DFT results

orthorhombic barium dihydride (Pnma, No. 62) by r²SCAN → mean Bader basin volume (Ba) 27.7 Å³, mean Bader basin volume (H) 13.9 Å³
tetragonal Sr₂HfO₄ (I4₁/acd, No. 142) by r²SCAN → mean Bader basin volume (Sr) 17.4 Å³, mean Bader basin volume (Hf) 9.6 Å³, mean Bader basin volume (O) 15.4 Å³
monoclinic PdAu₆Al₂ (C2/m, No. 12) by r²SCAN → mean Bader basin volume (Pd) 16.8 Å³, mean Bader basin volume (Au) 20.3 Å³, mean Bader basin volume (Al) 6.2 Å³
CsCl-type MnHg (Pm-3m) by r²SCAN → mean Bader basin volume (Mn) 13.1 Å³, mean Bader basin volume (Hg) 23.4 Å³
tetragonal HfRuIr₆ (P4/mmm, No. 123) by r²SCAN → mean Bader basin volume (Hf) 10.8 Å³, mean Bader basin volume (Ru) 12.6 Å³, mean Bader basin volume (Ir) 15.7 Å³
orthorhombic Ti₆Zn₅Al (Cmmm, No. 65) by r²SCAN → mean Bader basin volume (Ti) 12.3 Å³, mean Bader basin volume (Zn) 18.2 Å³, mean Bader basin volume (Al) 19.6 Å³
rhombohedral tin hypothiodiphosphate (R-3, No. 148) by r2SCAN+rVV10 → mean Bader basin volume (Sn) 23.9 Å³, mean Bader basin volume (P) 11.2 Å³, mean Bader basin volume (S) 28.4 Å³
MnHP2O7 (P21/c) by r2SCAN+U → mean Bader basin volume (Mn) 8.0 Å³, mean Bader basin volume (H) 1.2 Å³, mean Bader basin volume (P) 2.8 Å³, mean Bader basin volume (O) 15.5 Å³
orthorhombic SrSnTe₃ (Pnma, No. 62) by r2SCAN+rVV10 → mean Bader basin volume (Sr) 20.4 Å³, mean Bader basin volume (Sn) 22.3 Å³, mean Bader basin volume (Te) 39.5 Å³
monoclinic Tl₃Pu₂TiSe₆ (C2/m, No. 12) by r2SCAN+rVV10 → mean Bader basin volume (Tl) 30.2 Å³, mean Bader basin volume (Pu) 21.5 Å³, mean Bader basin volume (Ti) 11.3 Å³, mean Bader basin volume (Se) 31.4 Å³
orthorhombic RaUSi₂O₈ (Cmcm, No. 63) by r²SCAN → mean Bader basin volume (Ra) 28.9 Å³, mean Bader basin volume (U) 15.0 Å³, mean Bader basin volume (Si) 2.7 Å³, mean Bader basin volume (O) 16.7 Å³
tetragonal Sr₂Pt₄GeSb₃ (P-4m2, No. 115) by r²SCAN → mean Bader basin volume (Sr) 18.8 Å³, mean Bader basin volume (Pt) 25.3 Å³, mean Bader basin volume (Ge) 18.5 Å³, mean Bader basin volume (Sb) 22.5 Å³
tetragonal Cs₄HTeI (I4mm, No. 107) by r2SCAN+rVV10 → mean Bader basin volume (Cs) 41.3 Å³, mean Bader basin volume (H) 16.9 Å³, mean Bader basin volume (Te) 66.5 Å³, mean Bader basin volume (I) 63.2 Å³
tetragonal Sc₂RuGa (P4/mmm, No. 123) by r²SCAN → mean Bader basin volume (Sc) 10.8 Å³, mean Bader basin volume (Ru) 24.6 Å³, mean Bader basin volume (Ga) 23.8 Å³
hexagonal Mo₂Co₃Ga (P6₃/mmc, No. 194) by r²SCAN → mean Bader basin volume (Mo) 15.1 Å³, mean Bader basin volume (Co) 11.4 Å³, mean Bader basin volume (Ga) 12.3 Å³
monoclinic cesium neodymium tetraphosphate (P2₁, No. 4) by r²SCAN → mean Bader basin volume (Cs) 37.7 Å³, mean Bader basin volume (Nd) 16.1 Å³, mean Bader basin volume (P) 2.9 Å³, mean Bader basin volume (O) 16.9 Å³
hexagonal ZrRh₆Ge₃P (P-6m2, No. 187) by r²SCAN → mean Bader basin volume (Zr) 14.8 Å³, mean Bader basin volume (Rh) 15.8 Å³, mean Bader basin volume (Ge) 13.5 Å³, mean Bader basin volume (P) 11.6 Å³
rhombohedral Fr₂BaZn₃F₁₂ (R-3m, No. 166) by r²SCAN → mean Bader basin volume (Fr) 38.8 Å³, mean Bader basin volume (Ba) 23.5 Å³, mean Bader basin volume (Zn) 7.6 Å³, mean Bader basin volume (F) 14.8 Å³
CaNi2Si3 (Cmcm) by r²SCAN → mean Bader basin volume (Ca) 13.5 Å³, mean Bader basin volume (Ni) 13.0 Å³, mean Bader basin volume (Si) 16.1 Å³
monoclinic FeP₄O₁₂ (C2/c, No. 15) by r2SCAN+U → mean Bader basin volume (Fe) 7.5 Å³, mean Bader basin volume (P) 2.9 Å³, mean Bader basin volume (O) 16.3 Å³
monoclinic Ti₂CoRhBi₂ (Pm, No. 6) by r²SCAN → mean Bader basin volume (Ti) 11.6 Å³, mean Bader basin volume (Co) 16.5 Å³, mean Bader basin volume (Rh) 21.9 Å³, mean Bader basin volume (Bi) 26.3 Å³
rhombohedral Fe₃Co₃Si₂ (R3m, No. 160) by r²SCAN → mean Bader basin volume (Fe) 10.1 Å³, mean Bader basin volume (Co) 11.0 Å³, mean Bader basin volume (Si) 11.7 Å³
monoclinic Hf₂ZrFeIr₂Al₃ (Cm, No. 8) by r²SCAN → mean Bader basin volume (Hf) 13.5 Å³, mean Bader basin volume (Zr) 13.5 Å³, mean Bader basin volume (Fe) 24.8 Å³, mean Bader basin volume (Ir) 28.3 Å³, mean Bader basin volume (Al) 9.5 Å³
orthorhombic ordered Hg₀.₅Zn₀.₅Te (Pmc2₁, No. 26) by r2SCAN+rVV10 → mean Bader basin volume (Hg) 29.1 Å³, mean Bader basin volume (Zn) 17.1 Å³, mean Bader basin volume (Te) 39.3 Å³